When gaseous Fe(CO)3(NH3)⁻ (doublet, anion of: amminetricarbonyliron) is calculated with ωB97X-D3(BJ), the ∠(C–Fe–N)_max is 114 degrees.